InSbTe<sub>3</sub> in No. 160 was studied in PBE+D3(BJ) (remark: doubtful), where its mean density of states in a window of roughly ±0.2 eV centred on E<sub>F</sub> equals 0.169 states/eV per atom.